First-principles data

With r2SCAN meta-GGA, we obtain for GdCu3O3 (space group P2221) a volume of 14 Å³ per atom.
With r2SCAN+U, we obtain for trigonal MnCa₃AsF₅ (space group P-3m1, no. 164) a volume of 16 Å³ per atom.
Calculations on trigonal SrI₂ (space group P-3m1, no. 164) with r2SCAN+rVV10 yield a density of 4.18 g/cm³, an energy above competing phases of 14 meV/atom and a cohesive energy of 3.55 eV/atom. In experiments on SrI2 (Pbca), the density is 4549 kg/m³ (298 K) and the cohesive energy is 225.5 kcal/mol (experimental atomization energy per formula unit).
Calculations on orthorhombic SnInNb₂ (space group Imm2, no. 44) with r2SCAN meta-GGA yield a formation energy of -0.1 eV per atom.
Calculations on cubic TiSe₂ (space group Fd-3m, no. 227) (element: Mg) with r2SCAN+rVV10 yield a mean binding energy of Mg in the voids of 1.74 eV, a mean voltage on filling with Mg of 0.87 V, a swelling on filling with Mg of 5.7 %, a Mg atoms taken up per formula unit of 0.25 and an energy above rivals once filled with Mg of 43 meV per atom.
With r2SCAN meta-GGA, we obtain for Sc5Co2Pd4Sn2Sb3 (space group I-4m2) (remark: the magnetic order is undecided) a magnetic moment of 0.0 μB per atom.
With r2SCAN meta-GGA, we obtain for a (310)-oriented surface of tetragonal AlTi₈C₄ (space group I4/m, no. 87) a work function of 3.7 eV.
With r2SCAN+U, we obtain for monoclinic NiZnCu₂O₅ (space group P2/m, no. 10) a density of 6.19 g/cm³ and an energy above competing phases of 26 meV/atom.